Simulation summary

Formula & Space group & Case & Theory & Remark & Result \\
\hline
GaAlN$_{2}$ (11$\bar{2}$0) & P3m1 & film 4.8 angstroms in thickness & RPBE & - & calculated band gap 1.58 eV \\
Mg$_{2}$SnS$_{3}$ (10$\bar{1}$0) & P$\bar{3}$m1 & film 6.6 angstroms in thickness & HSE06@PBE & - & calculated band gap 2.97 eV \\
PtPdGe$_{2}$ (100) & Pmn2$_{1}$ & film 7.4 angstroms in thickness & PBE & - & work function 4.59 eV \\
SnCSi (11$\bar{2}$0) & P3m1 & film 7.3 angstroms in thickness & HSE06 & doubtful: the step to a band edge, which was taken from another method's bands, may not hold here & ionization energy 5.04 eV \\
PdNiSi & P3m1 & (11-20) surface, 7.9 Å film & PBEsol & - & mean distance to the nearest neighbour 2.327 Å; distance between the film's outermost nuclei 6.552 Å; shortest distance between two atoms 2.247 Å \\
Sr$_{2}$InSbN$_{4}$ & C2/m & - & MACE-MPA-0 (machine-learned potential) & - & volume 14.9 Å³/atom \\
Sn$_{5}$Ge & P1 & - & PBEsol & - & lattice constant a 4.531 Å; lattice constant b 7.848 Å; lattice constant c 11.96 Å \\
HfVSe$_{4}$ & P2/m & two-dimensional structure, 2L & PBE+D3(BJ) & - & cleavage energy 0.55 J/m2 \\
Co$_{2}$NiSi$_{6}$ (11$\bar{2}$0) & P$\bar{3}$m1 & film 3.8 angstroms in thickness & PBE & - & mean distance to the nearest neighbour 2.298 Å; distance between the film's outermost nuclei 2.114 Å; shortest distance between two atoms 2.279 Å \\
Cs$_{2}$RbI$_{3}$ (110) & I4/mmm & film 15.1 angstroms in thickness & HSE06@PBE & - & calculated band gap 4.84 eV \\
zirconium germanate & I$\bar{4}$m2 & - & PBEsol & - & lattice constant a 3.814 Å; lattice constant c 10.24 Å; density 5.082 g/cm³; mean distance to the nearest neighbour 1.933 Å; shortest distance between two atoms 1.896 Å \\
TiSnSe$_{4}$ & P3m1 & Cl$_\text{Se}$ defect (site 3 of 4), 1 in every 16 substituted & optB88-vdW & doubtful & net spin moment of the cell 0.000 μB; largest spin moment on one atom 0.002 μB \\